| formula | space group | case | functional | remark | lowest optical-branch frequency at the BZ center (negative for an imaginary mode) [cm^-1] |
|---|---|---|---|---|---|
| C32H30O8S2 | P-1 | at 1.5 GPa | PET-OMAD-S+D3(BJ) (machine-learned potential) | - | 45.68 |
| Sr2IrPt3Al4 | P-4m2 | - | HSE06 | - | 58.87 |
| Mg4Pt3Zn | P4/mmm | - | PET-OMat-S (machine-learned potential) | - | 61.09 |
| Li2HgSiS2Se2 | Fmm2 | - | PBEsol | - | 38.54 |
| TiW2TaSi4 | Pmm2 | - | PET-OMAD-S (machine-learned potential) | - | 85.98 |
| C13H9NSe | P212121 | at 1 GPa | MACE-MPA-0+D3(BJ) (machine-learned potential) | doubtful: it relaxed to a cell whose proportions differ from the given one's by over 8% | 19.20 |
| CsNa2Bi | Pmmn | - | PET-MAD-S 1.6 (machine-learned potential) | - | 40.85 |
| C4H5N3O5 | P-1 | - | HSE06+D3(BJ) | - | 62.54 |
| Sc4Ag2PdAl | R-3m | - | PBEsol | - | 53.57 |
| NbNi7 | Fm-3m | - | MACE-MPA-0 (machine-learned potential) | - | 96.26 |
| CoPd7 | I4/mmm | - | PET-OMat-S (machine-learned potential) | - | 99.35 |
| Nb3SnO6 | P6322 | - | MACE-MPA-0 (machine-learned potential) | - | 23.15 |
| TiAg2Al | P4/mmm | - | PBEsol | - | 92.59 |
| Mo2CrRuN4 | P3m1 | - | SevenNet-0 (machine-learned potential) | - | 52.26 |
| AuCuIn2 | P-6m2 | - | PBEsol | - | 53.70 |
| C12H12S4 | P21/c | at 8 GPa | r2SCAN+D3(BJ) | - | 41.68 |
| CrIr2Ni9 | P4/mmm | - | HSE06 | doubtful | -299.9 |
| Mg3P2O8 | Cmce | - | PET-OMat-S (machine-learned potential) | - | 171.0 |
| PdPtFeTe6 | P312 | - | MACE-MPA-0 (machine-learned potential) | - | 63.51 |
| UPtGe | P-62m | - | PET-OMat-S (machine-learned potential) | - | 38.98 |
| Li2SrSe2 | P-3m1 | - | r2SCAN | - | 102.5 |
| Pd2NiSiGe2 | P-4m2 | - | MACE-MPA-0 (machine-learned potential) | - | 66.65 |
| C2H12F6N2Si | C2/c | at 3 GPa | r2SCAN+D3(BJ) | - | 41.09 |
| Ba6Mo2N6O | R-3 | - | PET-OMat-S (machine-learned potential) | - | 53.22 |
| W4Pd5Pt3 | C2 | - | PET-OMat-S (machine-learned potential) | - | 26.32 |
| YHfGe | P4/nmm | - | MACE-MPA-0 (machine-learned potential) | - | 71.37 |
| LaLuSb2 | P4/mmm | - | PET-OMat-S (machine-learned potential) | - | 48.28 |
| Ba2SrIrSe6 | Fm-3m | - | SevenNet-l3i5 (machine-learned potential) | - | -68.20 |
| Rh5TlAl4 | P4/mmm | - | PET-OMat-S (machine-learned potential) | - | 45.02 |
| Sc2BC2 | I4/mmm | - | r2SCAN | - | 212.4 |
| TlUF6 | R-3 | - | HISS | doubtful | 24.29 |
| CoAu2NiIn | P3m1 | - | MACE-MPA-0 (machine-learned potential) | - | -30.10 |